Calculated properties

compound & symmetry & system & method & D(E) averaged from about 0.4 eV below to about 0.4 eV above E$_{F}$ [states/eV per atom] \\
\hline
Zn$_{4}$CuPd$_{3}$Sr$_{2}$ & P$\bar{4}$m2 & Al$_{Zn}$ (site 1 of 3), dopant: Al, 12.5% & r2SCAN+SOC & 0.417 \\
Zr2CuAl5 & Pbam & - & DFT-HSE06 & 0.213 \\